Calculated properties

SevenNet-l3i5 (machine-learned potential) predicts that tetragonal ordered Hf₀.₅Zr₀.₅CoAuZn (space group P-4m2, No. 115) has a cell volume per atom of 15.8 Å³/atom.